| Compound | Case | Theory | Remark | Result |
|---|---|---|---|---|
| sequential thermal exposure of Ni/Si-terminated NiSi(010) (axes b < a < c) to Ni(allyl)Cp and then SiH<sub>3</sub>N(CH<sub>3</sub>)<sub>2</sub> for NiSi ALD | doses: 10 Pa for 2 s then 100 Pa for 10 s, with 5 s purges | a mean-field microkinetic model on rev-vdW-DF2 (worse than guessing on published processes) | this model missed its lab check; growth from the precursor alone may be false; the precursor already loosens a ligand as it lands; the model has no sink for the precursor's carbon, so any that stays limits growth; saturation is unsure, as dense layers rebuild the surface; by-products leave only because the model's crowding weakens their binding; self-limited growth, off the film's composition, with solid C favoured; not yet steady | net Ni growth per cycle at 300 °C 0.18 atoms/nm²; net Si growth per cycle at 300 °C 0.36 atoms/nm² |
| thermal ALD of Ni on Ni(111) using Ni(EtCp)2 followed by H<sub>2</sub> | doses: 10 Pa for 2 s then 100 Pa for 10 s, with 5 s purges | a mean-field microkinetic model on rev-vdW-DF2 (worse than guessing on published processes) | this model missed its lab check; the model has no sink for the precursor's carbon, so any that stays limits growth; self-limited growth, with solid C favoured | net Ni growth per cycle at 400 °C 0.95 atoms/nm² |
| thermal ALD of Ni2Si on Ni-terminated δ-Ni2Si(100) (axes b < a < c) from Ni(CH2CHCH2)Cp, then Si3H8 | doses: 10 Pa for 2 s then 100 Pa for 10 s, with 5 s purges | a mean-field microkinetic model on r2SCAN+rVV10//rev-vdW-DF2 (worse than guessing on published processes) | this model missed its lab check; growth from the precursor alone may be false; the precursor already loosens a ligand as it lands; the model has no sink for the precursor's carbon, so any that stays limits growth; saturation is unsure, as dense layers rebuild the surface; no growth of Ni2Si, with solid SiC favoured; that may be false, as this functional puts deposition too far uphill; a gap in growth may be false, as a full layer can jam in the model | net Ni growth per cycle at 100 °C 0.00 atoms/nm²; net Si growth per cycle at 100 °C 0.00 atoms/nm² |